r2SCAN+SOC predicts that LaCuSnSe3 in P21/m (remark: The undoped crystal's own electrons and holes change the coefficient by 10 μV/K or more up to 10¹⁸ per cm³ at 900 K, and the second set's often at heavier doping and lower temperature too. Those values hang on the gap, and on giving electrons and holes the same relaxation time. r2SCAN usually makes a gap too narrow) has a σ/τ (undoped, best-conducting axis, 600 K) of 7.7e-05 ×10¹⁸ per Ω m s, a σ/τ (undoped, best-conducting axis, 900 K) of 0.0070 ×10¹⁸ per Ω m s, a second-largest eigenvalue of the σ/τ tensor at zero doping and 600 K of 5.4e-05 ×10¹⁸ per Ω m s, a second-largest eigenvalue of the σ/τ tensor at zero doping and 900 K of 0.0040 ×10¹⁸ per Ω m s, an intrinsic conductivity per relaxation time σ/τ at 600 K along the least conductive axis of 3.4e-05 ×10¹⁸ per Ω m s and an intrinsic conductivity per relaxation time σ/τ at 900 K along the least conductive axis of 0.0027 ×10¹⁸ per Ω m s.
r2SCAN+SOC gives holes in Be2(BO3)F in R-3c a S at carrier concentration 1e+18 cm⁻³ and T = 300 K of 660 μV K⁻¹, a S at carrier concentration 1e+19 cm⁻³ and T = 300 K of 463 μV K⁻¹, a S at carrier concentration 1e+20 cm⁻³ and T = 300 K of 269 μV K⁻¹ and a S at carrier concentration 1e+21 cm⁻³ and T = 300 K of 106 μV K⁻¹.
r2SCAN predicts that orthorhombic Ba2In2O5 (remark: signs depend on the cell's orientation) has an e15 coefficient of -0.34 C/m², an e24 coefficient of -0.08 C/m², an e31 coefficient of -0.55 C/m², an e32 coefficient of -0.16 C/m² and an e33 coefficient of 0.39 C/m².
r2SCAN+SOC gives holes in AlPS4 in P-42c a peak τ-scaled power factor σS²/τ at 300 K of 7.4 ×10¹⁰ W/(m K² s), a peak τ-scaled power factor σS²/τ at 600 K of 14 ×10¹⁰ W/(m K² s) and a peak τ-scaled power factor σS²/τ at 900 K of 16 ×10¹⁰ W/(m K² s).